First-principles data

We ran revTPSS on In₂AsPS₆ (No. 44) (remark: doubtful: it includes the strain energy of another functional's geometry) and found that its enthalpy of mixing ΔH_mix from the Immm end members InPS₃ and InAsS₃ is 1.523 meV per atom.